Computed values

With DSH, we obtain for AlInS3 in R3c (uniaxial strain ε = -3% along [0001]) a computed bandgap of 2.91 eV.
With HSE06, we obtain for Fe2MnPb3 in Cmmm a computed bandgap of 0.00 eV.